DFT results

Formula & Space group & System & Functional & Remark & Result \\
\hline
gas-phase reaction CrO2(NMe2)2 → CrO2(NMe2) + NMe2 & - & - & PBE0-D3(BJ) & not checked against measurements & reaction enthalpy for bond cleavage at 298 K 216.8 kJ/mol; ΔS of reaction at T = 298 K and p = 1 bar 197 J/(mol K) \\
amorphous oxide with a metal composition of In:Ga:Zn = 1:3:6 & - & Zn atom (neighbours O at 1.96, 2.04, 2.12 and 2.19 Å; H at 1.70 Å; nearest metal Zn at 2.86 Å; 1.7 Å from the defect) at interstitial H (charge 0; as H on metal; nearest metals Zn at 1.7 Å, Zn at 1.7 Å, Zn at 2.6 Å, Zn at 3.3 Å and Ga at 3.4 Å) & r2SCAN & a learned potential made the glass; the structure isn't a minimum in HSE06; this form is never the stable one in HSE06 & s-projected atomic spin population (PAW sphere) 0.008 electrons; α minus β p-electron population in the atom's PAW sphere 0.011 electrons; d-projected spin population within the atomic PAW sphere 0.023 electrons \\
polar o-phase (Pca21) ZrO$_{2}$ (101) film with 8 layers of metal ions and vacuum on both sides & - & polar axis ∥ c, double-sided NH$_{3}$ adsorption at 1 per 37 Å² per face & one-shot HSE06 on r2SCAN+rVV10 orbitals and geometries & not checked against measurements & parent-crystal ΔE vs. bulk monoclinic (P21/c) 62.4 meV per cation \\
gas-phase dissociation AsCl2(NHtBu)⁺ → AsCl2 + NHtBu⁺ (rearranged) & - & - & ωB97M-V//ωB97X-D3(BJ) & not checked against measurements; the ion is at best metastable & dissociation energy D_0 -0.91 eV \\
gas-phase dissociative ionization e⁻ + C5Me5 → C9H12⁺ (SMILES CC1=C(C)C(C)=C(C)[C]1) + CH3 + 2 e⁻ & - & parent molecule: pentamethylcyclopentadienyl radical & B2GP-PLYP-D3(BJ)//ωB97X-D3(BJ) & not checked against measurements; a ground state's spin is unsure & thermochemical reaction threshold ΔE(0 K) 11.50 eV \\
P$_{3}$Ti$_{4}$ & I$\bar{4}$3d, cubic & relaxed using the r2SCAN functional & PBEsol + Boltzmann transport with a constant mean free path & not checked against measurements & relative resistivity change in a transverse magnetic field (orbital effect, averaged over three axes, B times mean free path of 100 T nm) 1.8 %; relative resistivity change in a transverse magnetic field (orbital effect, averaged over three axes, B times mean free path of 1000 T nm) 38 %; longitudinal orbital MR (three-axis average, field × mean free path = 100 T nm) 1.1 %; longitudinal orbital MR (three-axis average, field × mean free path = 1000 T nm) 23 % \\
AsIn & - & chlorine at an interstitial site (Cl$_{i}$), using elemental reference phases for the atomic chemical potentials & r2SCAN+rVV10 with HSE06 band edges & a lower state may be missing; not checked against measurements & defect formation energy E^f for a mid-gap Fermi level 0.35 eV; ground-state defect charge for E$_{F}$ − E$_{V}$ = E$_{g}$/2 1 e \\
gaseous TaCl4Br & - & name: bromotetrachlorotantalum & B2GP-PLYP-D3(BJ)//ωB97X-D3(BJ) & not checked against measurements & vertical ionization energy 10.72 eV; adiabatic ionisation potential (AIP) 9.79 eV; EA (vertical) 2.23 eV; AEA 2.48 eV; vertical photodetachment energy of the anion 2.69 eV \\
gaseous Mo(MeCp)(CO)⁺ & - & triplet, cation of: carbonyl(methylcyclopentadienyl)molybdenum & ωB97X-D3(BJ) & - & Hirshfeld charge on Mo 0.66 e; total Hirshfeld charge of the CH₃C₅H₄ fragment 0.29 e; Hirshfeld charge of the carbonyl ligand 0.05 e; Hirshfeld ρ$_{s}$(Mo) 1.73; Hirshfeld spin population on the MeCp ligand 0.15; Hirshfeld spin population on the carbonyl ligand 0.12 \\
2H-Se$_{2}$W & P6$_{3}$/mmc, hexagonal & hydrogen at an interstitial site (H$_{i}$), 2H polytype, at the measured lattice, charge +1, atom: W with 1 H at 1.91 Å and 6 Se at 2.52 to 2.55 Å, 1.9 Å from the defect & r2SCAN ΔSCF & such values missed their lab check, which had only other elements & ΔE$_{B}$(W 4f) relative to the perfect crystal 0.72 eV; initial-state term of ΔE$_{B}$(W 4f) (defective minus perfect crystal) 0.70 eV; screening contribution to the W 4f binding-energy shift with respect to the pristine crystal 0.02 eV \\
Cl occupying the oxygen site in amorphous 5:1:6 In-Ga-Zn oxide & - & O site originally coordinated by two Zn at 1.90 and 1.93 Å and one In at 2.09 Å & DD-PBE0 & a learned potential made the glass; not checked against measurements; one site in one model; the ion has left its site, so it's more like an interstitial near a neutral vacancy; includes a lasting rearrangement of the glass & transition level (-/+) below E$_{c}$ -0.85 eV \\
the gas-phase reaction GeMe3(NHEt) → GeMe3 + NHEt & - & - & a collision-limit estimate on ωB97M(2)//PBE0-D3(BJ) & not checked against measurements & log10 of an upper bound on the high-pressure rate constant in s⁻¹ at 200 °C -19.5; log10 of an upper bound on the high-pressure rate constant in s⁻¹ at 300 °C -12.7; log10 of an upper bound on the high-pressure rate constant in s⁻¹ at 400 °C -8.0 \\
Ni–Cl bond cleavage in adsorbed NiCl on Ni(111), leaving Ni* and Cl* & - & - & optB88-vdW//rev-vdW-DF2 & the same calculation in rev-vdW-DF2 missed its lab check & E$_{TS}$ − E$_{IS}$, with the adsorbed reactant as initial state 0.28 eV \\
otherwise clean Si(001)-2×1 & - & band of the Sn-H stretch of SnH bonded to three Si (one mode per cell) at the reacting site before the step Cl* + H* → HCl(g) (at neighbouring atoms of two dimers in one row (Si-Cl and Sn-H)), 2.4 nm² cell & r2SCAN+rVV10 & not checked against measurements; this method's intensities are noisy on Si and Ge, and weak ones by twofold or more & IR intensity per cell from the dynamic dipole normal to the surface 32 km/mol \\
Sc-doped wurtzite GaN with Sc on 25% of cation sites & - & (0001) film, in-plane biaxial strain +2%, a single quasi-random Ga$_{36}$Sc$_{12}$N$_{48}$ configuration & r2SCAN & not checked against measurements & longitudinal wave velocity along the c axis at constant electric displacement 7.08 km/s \\
isolated system of one neutral iridium atom and one neutral lead atom & - & state: lowest found, energy reference: free atoms & scalar-relativistic ωB97M-V & not checked against measurements; lacks spin-orbit coupling, which matters here & E$_{int}$ at R = 2 Å 0.881 eV; E$_{int}$ at R = 2.2 Å -2.149 eV; E$_{int}$ at R = 2.4 Å -2.921 eV \\
amorphous Si$_{2}$N$_{2}$O with NH$_{2}$, OH and NH surface densities of 1.7, 3.4 and 3.4 nm⁻², respectively & - & etch step (*NH)2(*O)Si(OH) + HF(g) → (*NH)(*O)SiF(OH) + *NH2 (HF breaking the Si-N back bond), 1.18 nm² slab cell, reaction at the Si with starting bonds of 1.62 and 1.66 Å to O and 1.70 and 1.73 Å to N, of which the 1.73 Å one is cleaved & rev-vdW-DF2//r2SCAN+rVV10 & not checked against measurements; one patch of a glass that a learned potential made; one site of one small amorphous model; the surface is metastable, as it has a lower form & initial-state adsorption energy E$_{ad}$ (negative for binding) -0.82 eV; energy change on forming the product from the separated reactants at the most favourable site identified -1.09 eV \\
the aqueous reaction H2O2 + Ge(OH)(GeH3)2(SiH3) → H2O + Ge(OH)(GeH3)(SiH3)(OGeH3) & - & undissociated molecules at 1 mol/L in pure water, no explicit solvent & PBE0-D3(BJ)/SMD//B3LYP-D4 & checked against only a few measurements & reaction Gibbs energy Δ$_{r}$G at 25 °C -344.4 kJ/mol \\
protolytic elimination of HCl from AlCl3 + N2H4 to form Al(NH2NH)Cl2 in the gas phase & - & - & PBE0-D3(BJ)//ωB97X-D3(BJ) & - & enthalpy of reaction at 298 K 42.1 kJ/mol \\
anatase TiO2 & I41/amd & interstitial Zn & DD-RSH-CAM & a lower state may be missing; a further charge may be stable; this method missed its lab check & highest stable charge q 2 e; lowest thermodynamically stable charge state 0.00 e \\
gaseous NiCl2(OH2) & - & name: aquadichloronickel & binary-encounter-Bethe (BEB) theory on Hartree-Fock orbitals with an ωB97M-V threshold & not checked against measurements; Hartree-Fock's electronic state may differ from DFT's & maximum total electron-impact ionization cross section 11.2 Å²; energy of the electron-impact ionisation cross-section maximum 78 eV \\
brookite TiO2 with 4 In for Ti and 2 O vacancies in 8 formula units & - & lowest-energy config. found, stress σ = 0, s.g. P1 & HSE06 on r2SCAN+rVV10 geometries & not checked against measurements; the brookite cell is probably only metastable; the brookite cell is partly reconstructed; the brookite cell's phonons weren't tested & calculated band-gap energy 4.6 eV \\
gas-phase ion-pair dissociation e⁻ + HfS$_{2}$ → HfS⁺ + S⁻ + e⁻ & - & - & CCSD(T)//ωB97X-D3(BJ) & not checked against measurements & thermochemical reaction threshold ΔE(0 K) 10.01 eV \\
gas-phase reaction Al(N(CH3)2)2(acac) → Al(N(CH3)2)(CH3N)(acac) + CH3 & - & acac: acetylacetonate & a collision-limit estimate on ωB97M-V//PBE0-D3(BJ) with Lindemann falloff & not checked against measurements & log10 of the upper-bound rate coefficient in s⁻¹ (300 °C, 100 Pa N$_{2}$ buffer gas) -13.1 \\
amorphous In-Zn-O with In:Zn = 5:1 & - & In atom (bonded to 4 O; 3.46 Å from the defect) at an O vacancy (charge 0; the missing O was bonded to 4 In; nearest metals In at 2.0 Å, In at 2.1 Å, In at 2.3 Å, In at 2.4 Å and In at 3.5 Å) & r2SCAN & such values missed their lab check, which had only other elements; a learned potential made the glass; it may ionize in a larger cell & ¹¹⁵In quadrupole coupling C_Q (eQV_zz/h) 293 MHz; quadrupolar asymmetry 0.66 \\
O-vacancy defect in a-InGaZnO$_{4}$ cooled at 270 K ps⁻¹ & - & 168-atom supercell, sample 3, E$_{F}$ at the CBM, referenced to ½O$_{2}$ & r2SCAN & a learned potential made the glass; not checked against measurements; corrected for the glass's own relaxation & E$_{f}$ + E$_{m}$ (lowest formation energy, long-range migration barrier), q = +2 3.44 eV \\
amorphous In-Ga oxide (In:Ga = 2:1) & - & O atom (bonded to 2 In and 1 Ga; 2.82 Å from the defect) at an O vacancy (charge +2; the missing O was bonded to 2 In and 2 Ga; nearest metals Ga at 2.2 Å, In at 2.6 Å, In at 2.7 Å, Ga at 2.7 Å and Ga at 3.4 Å) & LAK on r2SCAN geometries & such values missed their lab check; a learned potential made the glass; the sign means little, as η is near 1 & ¹⁷O quadrupolar coupling constant C_Q 3.38 MHz \\
Br⁻ + TaClBr$_{2}$ dissociation channel of isolated TaClBr$_{3}$⁻ & - & - & ωB97M-V//ωB97X-D3(BJ) & not checked against measurements; a ground state's spin is unsure & dissociation energy D_0 2.62 eV \\
hexagonal Laves phase Ru$_{2}$Sc & - & relaxed using the r2SCAN functional & LAK + Boltzmann transport with a constant mean free path & the same calculation in r2SCAN missed its lab check; so anisotropic that a polycrystal's value can lie far from the mean & apparent charge-carrier density from the modulus of the mean Hall constant at 295 K 6.70 ×10²² cm⁻³; Hall mobility μ$_{H}$ at 295 K per nanometer of mean free path 0.905 cm²/Vs \\
Pca2₁ HfO$_{2}$ with 3.12% Mg on cation sites, compensated by vacancies on 1.56% of O sites & - & uniform cation-plane-crossing switching path through Pbcm (oxygen crosses), (111) film, ε$_{biax}$ = +3%, one quasirandom Hf$_{31}$MgO$_{63}$ cell & r2SCAN & not checked against measurements & energy barrier to polarisation reversal, ΔE$_{b}$ 185.0 meV per formula unit; total energy change on polarization reversal with the dopant configuration frozen -5.6 meV per formula unit; ferroelectric polarization P$_{s}$ along c, half of the total reversal 2P_s 77.2 μC cm⁻² \\
dissociation of adsorbed AlH$_{3}$Cl into adsorbed AlH$_{2}$Cl and H on the Al/Ir-terminated IrAl(110) surface & - & - & r2SCAN+rVV10//rev-vdW-DF2 & this method puts whole depositions too far uphill; a bond is so stretched that an adsorbate may be little more than its pieces & ΔE of reaction with adsorbates at infinite separation -0.79 eV \\
the gas-phase dissociative ionization e⁻ + SiF(NH3) → Si(NH3) + F⁺ + 2 e⁻ & - & - & B2GP-PLYP-D3(BJ)//ωB97X-D3(BJ) & not checked against measurements & thermochemical reaction threshold ΔE(0 K) 23.23 eV \\